| formula | case | method | remark | isotropic ¹¹⁹Sn hyperfine coupling a [MHz] | axial ¹¹⁹Sn hyperfine coupling b (A∥ = a + 2b) [MHz] |
|---|---|---|---|---|---|
| rutile SnO₂ | interstitial oxygen (Oᵢ), charge +1, spin 1/2, about C1 symmetry, nucleus: Sn with 6 O at 2.04 to 2.09 Å, 3.41 Å from the atom with the most spin | hybrid DFT (HSE06) | the isotropic part lacks core polarization | -5.13 | -0.70 |